DFT results

formula; symmetry; case; functional; magnetic moment [Bohr magnetons per atom]
CuAgCr2Ti2S8; Imm2, no. 44; +1% [100] uniaxial strain; GGA-PBEsol; 0.43